| Formula | Symmetry | Case | Method | Result |
|---|---|---|---|---|
| Ga2S3 | I41md | +2% uniaxial strain along [001], other dimensions held | PET-OMat-S+D3(BJ) (machine-learned potential) | energy difference ΔE with respect to the unstrained lattice 1.415 meV per atom; applied uniaxial stress (σ > 0 for tension) 0.950 GPa |
| La2MgGeO6 | R-3, rhombohedral | -3% (0001) biaxial strain | MACE-MPA-0 (machine-learned potential) | energy difference ΔE with respect to the unstrained lattice 22.88 meV per atom; average of the two in-plane principal stresses (tension taken as positive) -10.63 GPa |